According to r²SCAN, a neutral Mg-on-Al antisite in Mg3Pd4Al2 in P-3m1 (36-atom cell, from the pure elements) has a defect formation energy of 0.41 eV.
At the HSE level, a neutral zinc vacancy (site 3 of 3) in ordered Mg0.125Cd0.125Zn0.75S in P-42m, No. 111 (32-atom supercell, referenced to the pure elements) (remark: doubtful: it includes the strain energy of another functional's geometry) shows a defect formation energy of 5.34 eV.
According to SCAN+rVV10, a neutral interstitial helium atom in Y8CP3Se3 in R-3m, No. 166 (30-atom supercell, referenced to the pure elements) (remark: doubtful: it includes the strain energy of another functional's geometry) has a defect formation energy of 0.82 eV.
At the PET-OMat-S (machine-learned potential) level, a neutral sulfur antisite on the selenium site in ordered PtSSe0.5Te0.5 in P2/m, No. 10 (24-atom supercell, referenced to the pure elements) (remark: doubtful: it includes the strain energy of another functional's geometry) shows a defect formation energy of 0.05 eV.
At the SOGGA level, the neutral yttrium self-interstitial in CaYPd6 in P-6m2, No. 187 (24-atom supercell, referenced to the pure elements) (remark: doubtful: it includes the strain energy of another functional's geometry) shows a defect formation energy of 0.77 eV.
According to r2SCAN+rVV10, a neutral gallium antisite on the tin site in Mg5GaSn in P4/mmm, No. 123 (28-atom supercell, referenced to the pure elements) has a defect formation energy of 0.25 eV.
At the SevenNet-l3i5 (machine-learned potential) level, a neutral Mn-on-Fe antisite in MnFeSi2 in P4/mmm (32-atom cell, from the pure elements) shows a defect formation energy of 0.05 eV.
At the PET-OMAD-S (machine-learned potential) level, a neutral antimony vacancy (site 4 of 4) in FeNiSb6 in C2/m, No. 12 (32-atom supercell, referenced to the pure elements) shows a defect formation energy of 2.44 eV.
At the vdW-DF2 level, a neutral scandium antisite on the iridium site (site 1 of 3) in Sc6Ir5Pt in Cmmm, No. 65 (36-atom supercell, referenced to the pure elements) (remark: doubtful: it includes the strain energy of another functional's geometry) shows a defect formation energy of 3.33 eV.
According to PET-MAD-S 1.6 (machine-learned potential), a neutral Ta-on-W antisite in TaW2MoSi8 in C2/m (36-atom cell, from the pure elements) has a defect formation energy of -0.15 eV.
According to vdW-DF-C09, a neutral Sc-on-Ti antisite in Ba3ScTi2O9 in P-3m1 (30-atom cell, from the pure elements) (remark: doubtful: it includes the strain energy of another functional's geometry) has a defect formation energy of 1.85 eV.
At the r²SCAN level, a neutral Si vacancy (10-fold site) in ZrTiGeSi3 in C2221 (36-atom cell, from the pure elements) shows a defect formation energy of 1.53 eV.